Simulation summary

With r2SCAN+rVV10, we obtain for manganese molybdate (C2/m) an E_f of -2.16 eV/atom. As measured, MnMoO4 (monoclinic, C2/m) has a formation enthalpy of -1191.6 kJ/mol (298 K).
Calculations on vanadium monoxide (C2/m) with r²SCAN yield an E_f of -2.23 eV/atom. Experiment gives VO (Fm-3m) a formation enthalpy of -100 kcal/mol (298 K).
Calculations on Pb2GeSiO6 (R3) with r2SCAN+rVV10 yield an E_f of -2.00 eV/atom.
Calculations on KU2Se6 (Immm) with r2SCAN+rVV10 yield an E_f of -1.36 eV/atom.
Calculations on WIrGa (F-43m) with r2SCAN+D4 yield an E_f of -0.24 eV/atom.
With r2SCAN+rVV10, we obtain for Tl5Te2Br (I4/mcm) an E_f of -0.50 eV/atom. Experimentally, it has a formation enthalpy of -344.5 kJ/mol, or -0.4463 eV/atom (298 K, EMF).
Calculations on MgAl2S4 (I-42d) with r²SCAN yield an E_f of -1.34 eV/atom.
With r²SCAN, we obtain for GdCuAl (P-62m) an E_f of -0.44 eV/atom.
With r²SCAN, we obtain for NaLiMg2N2 (P21/m) an E_f of -0.58 eV/atom.
With r2SCAN+U, we obtain for MnFe2TcO6 (R32) an E_f of -1.77 eV/atom.
With r²SCAN, we obtain for CoZnGe (Pnma) an E_f of 0.06 eV/atom.
Calculations on SrCdSbAs (Pnma) with r²SCAN yield an E_f of -0.75 eV/atom.
Calculations on NaCuSe (P6_3/mmc) with HSE yield an E_f of -0.78 eV/atom.
With r2SCAN+rVV10, we obtain for LiAcSe2 (P3m1) an E_f of -1.92 eV/atom.
With GGA-PBE, we obtain for ScHS (P6_3/mmc) an E_f of -1.33 eV/atom.
Calculations on K3Ba3Bi2Sb (P-62m) with r²SCAN yield an E_f of -0.91 eV/atom.
With r²SCAN, we obtain for Sr2MnAlAsO3 (P4/nmm) an E_f of -2.42 eV/atom.
With r²SCAN, we obtain for Li2Ho3F11 (P1) an E_f of -4.11 eV/atom.
With r²SCAN, we obtain for Li3EuBi2 (P-3m1) an E_f of -0.77 eV/atom.
With r²SCAN, we obtain for SrP4O11 (C2) an E_f of -2.44 eV/atom.
With r2SCAN+U, we obtain for Na2Co3I8 (R-3m) an E_f of -0.61 eV/atom.
Calculations on KOsO2(OH)2 (C222_1) with r²SCAN yield an E_f of -1.27 eV/atom.
With r²SCAN, we obtain for MgSn2F6 (Pa-3) an E_f of -2.85 eV/atom.
Calculations on Nd2Au2Bi (P4/mbm) with GGA-PBE yield an E_f of -0.81 eV/atom.